Calculated properties

tokyoite (Ba2MnV2O8(OH)), (10-1) surface, top layer 2 O (out of BaO2), then Ba (out of BaO2) and 2 V
functional: r²SCAN+U
tensile surface stress averaged over directions: 0.6 N/m

Ti3Sn7O20 [Cmmm], (110) surface, ending in 5 O over Ti2Sn3, from the bulk band edges
functional: DFT (r2SCAN)
electron affinity: 5.65 eV

SbN2F5 (011) [Immm], top layer N, then N, from the bulk band edges
functional: r²SCAN+rVV10
electron affinity: 5.65 eV

rhombohedral Sb2Te3 [R-3m], I_Te defect, crystallographic site 6c, frac. coords. [0, 0, 0.21]
functional: hybrid DFT (HSE06)
transition level above valence band (+1/0): 0.45 eV
transition level below conduction band (+1/0): 0.00 eV

příbramite (CuSbSe2) [Pnma], Cu and Sb on each other's sites, charge: 0
functional: r²SCAN+rVV10
energy to exchange two nearby atoms: 1.80 eV

Ba2NiTeO6 (10-14) [R-3m], top layer half a plane of Ba, then O, from the bulk band edges
functional: hybrid DFT (HSE06)
ionization potential: 5.37 eV

SrRh2O4 (strontium rhodium oxide) [Pmmn], (001) surface, top layer half a plane of Rh, then Sr, from the bulk band edges
functional: DFT (r2SCAN)
ionization potential: 4.18 eV

4H-SiC, Cl_i defect
functional: r²SCAN with HSE06 band edges
transition level above valence band (+1/0): 2.75 eV
transition level below conduction band (+1/0): 0.39 eV